Simulation summary

## Si(001)–SiO2 interface model 3, Si atom (bonded to 2 O at 1.64 to 1.65 Å and 2 Si at 2.32 to 2.35 Å; 0.6 Å from the defect's centre; 0.9 Å into the Si from the interface) at a regular Si-Si bond with added F (charge 0; spin moment 1 μB; 0.5 Å into the Si from the interface) in a stack
PBEsol ΔSCF on HSE06 geometries results
remark: atoms' shifts narrowly missed their lab check; one small model of the interface; the mean of any spin-split line; the passivant doesn't stay bonded at the defect; the named bond stays whole, and another breaks; the frozen core made Si's shifts 12% too large in test molecules
Si 2p XPS chemical shift from the mean binding energy inside the defect-free silicon: 1.60 eV

## hydroxylated monoclinic ZrO2(-111) surface with a bridging OH density of 4.5 nm⁻², reaction O-H* + BCl3 → O-BCl2* + HCl (first ligand exchange), periodic surface cell, 1.33 nm²
ωB97M-V//r2SCAN+rVV10 results
remark: not checked against measurements
E_ads of the unreacted molecule (negative = bound): -2.42 eV
reaction energy ΔE, separated reactants → separated products, at the most favorable site found: -2.50 eV

## InGaZnO4 (amorphous, low density, 4.75 g/cm³), O atom (bonded to 2 In and 2 Zn at 1.96 to 2.32 Å), pristine, quenched model 4
r²SCAN results
remark: such values missed their lab check; a learned potential made the glass
¹⁷O NMR quadrupolar coupling parameter C_Q: -2.91 MHz
quadrupolar asymmetry parameter η_Q: 0.73

## pristine Cu(111), Cl atom (in ClSn; bonded to Sn, and to 2 Cu of the surface) of reacted SnCl4 (split into Cl2Sn (on Cu) and 2 × Cl (on Cu)), surface concentration Γ = 1.14 nm⁻²
PBEsol ΔSCF on r2SCAN+rVV10 geometries results
remark: its lab check passed, but had no case like this; other products may be lower
binding energy E_b of the chlorine 2p3/2 level with respect to the Fermi energy after calibration to one experimental line: 198.35 eV

## a 2-atom Al cluster on TiN(111), with a full layer of O in the places of the next N, lowest form found, unreacted with the surface
r2SCAN+rVV10 results
remark: this method missed its lab check; an idealized termination
energy per atom to break the cluster up completely into isolated adatoms on the surface: -0.20 eV
ΔE for detaching one adatom to infinite separation on the surface: -0.40 eV
per-atom energy with the bulk metal as zero: 0.21 eV
E_b = (E_slab + n E_atom − E_cluster/slab)/n: 3.53 eV

## GaN:Si (P6₃mc) with [Si] = 6.1×10²⁰ cm⁻³ (1.39% of N sites), without spin-orbit coupling, periodic arrangement of neutral dopant atoms, undoped bulk r2SCAN cell dimensions
r²SCAN results
remark: not checked against measurements
band velocity relative to the undoped band's (corrected for the array's band folding, valence band, at the level that one hole per dopant would reach): 0.97
Bloch spectral weight retained by the unfolded valence band at the level corresponding to one hole per dopant: 67 %
share of the band on Si (valence band, at the level that one hole per dopant would reach): 0.2 %
share of the band on the replaced atom before doping (valence band, at the level that one hole per dopant would reach): 1.1 %

## HZO (Pc, #7), defect pair of a missing O atom and a missing Hf atom, polar orthorhombic phase, Hf and Zr in alternate (001) planes, charge -1, spin 1/2, on the O site with 2 Hf and 1 Zr at a mean 2.11 Å, about C1 symmetry, nucleus: Zr with 7 O at 2.04 to 2.29 Å, 2.1 Å from the atom with the most spin
r2SCAN on HSE06 geometries results
remark: this charge is never the stable one; the isotropic part is numerically unsure by about 3 MHz; the isotropic part lacks core polarization; in a test radical the isotropic part was over 25% off the all-electron value
⁹¹Zr Fermi contact term A_iso: 12.1 MHz

## amorphous 1:2:1 indium-gallium-zinc oxide, O atom (bonded to 1 In, 1 Ga and 1 Zn; 2.87 Å from the defect) at an O vacancy holding one H (charge -1; as H on metal; the missing O was bonded to 1 In and 2 Ga; nearest metals In at 1.6 Å, Ga at 1.7 Å, Ga at 2.0 Å, Zn at 3.4 Å and In at 3.8 Å)
HSE06 on r2SCAN geometries results
remark: such values missed their lab check; a learned potential made the glass; metals trap two of the electrons, and in HSE06 such forms are almost never as stable as charge +1
¹⁷O NMR quadrupolar coupling parameter C_Q: 6.28 MHz

## surface reaction CH2CH(CH2)O* + O* ⟶ CH2CH(CH)O* + OH* on the Mo(111) slab
optB88-vdW//rev-vdW-DF2 results
remark: not checked against measurements
reaction energy at infinite separation of the adsorbed species: 0.50 eV

## CCHCC(C)O/Ir(211)
rev-vdW-DF2 results
minimum adsorbate–surface C–Ir distance: 1.96 Å
r_max(C–C), adsorbate-internal bonds: 1.51 Å
intra-adsorbate C–H bond length: 1.10 Å
intra-adsorbate C–O bond length: 1.22 Å

## amorphous 5:1:3 indium-gallium-zinc oxide, O atom (bonded to 3 In and 1 Zn at 2.00 to 2.31 Å), pristine, quenched model 2
r2SCAN with semicore states results
remark: such values missed their lab check; a learned potential made the glass
¹⁷O NMR quadrupolar coupling parameter C_Q: -2.10 MHz

## beta-gallium oxide (C2/m, #12), Fe dopant on a Ga site, octahedral Ga site, charge +2, 3 unpaired electrons, no free-carrier scattering, 1e20 defects/cm³, averaged over directions
PBEsol (partly with r2SCAN force constants) + T-matrix and Boltzmann transport results
remark: the same calculation in r2SCAN missed its lab check on dopants that give free carriers; the defect's scattering is probably a little low; leaves out scattering by the defect's spin or reorientation; the change in the bonds probably reaches beyond the atoms calculated; sensitive to a small gap between the defect's levels
lattice thermal conductivity at room temperature with defect scattering from force-constant changes only: 14.8 W/(m K)

## gallium nitride, defect pair of the F interstitial and a P dopant on a N site, minimum-energy configuration at every charge state
HSE06 results
remark: not checked against measurements
relaxation volume for q = +3, E_F at the VBM: 26.6 Å3
relaxation volume for q = +3, E_F at the CBM: 44.9 Å3
sensitivity of the defect formation energy to biaxial tensile strain in the (001) plane, charge state +3, electron chemical potential at the VBM: -657 meV/%
minimum ∂E_form/∂ε over orientations, uniaxial tension along [100] with lateral relaxation, charge state +3, Fermi level at E_v: -295 meV/%
strain coefficient of the formation energy (tension positive) for uniaxial loading along [100] with free lateral relaxation, most positive over orientations, charge +3, Fermi level at E_V: -186 meV/%

## reaction cyclo[CH(Si)CHCHCHCH]* → (Cp)* + Si* on Si-terminated IrSi(011) (axes b < a < c)
RPBE//rev-vdW-DF2 results
activation energy from the adsorbed reactant: 0.64 eV

## ScCl3(PH3)⁺ → PH3⁺ + ScCl3 (gas phase)
ωB97M-V//ωB97X-D3(BJ) results
remark: not checked against measurements
energy change on dissociation at 0 K: 0.69 eV

## α-Al2O3(0001) slab with a fluorinated surface holding 15.3 F per nm², reaction Al* + 3 F* + Zn(C2H5)2(g) → Al vacancy + AlF2(C2H5)(g) + ZnF(C2H5)(g) at a top Al atom (originally bonded to 3 O and 3 F), 1.37 nm^2 surface supercell
rev-vdW-DF2//r2SCAN+rVV10 results
remark: r2SCAN+rVV10 missed its lab check on which materials etch
overall energy of reaction per atom etched: 4.50 eV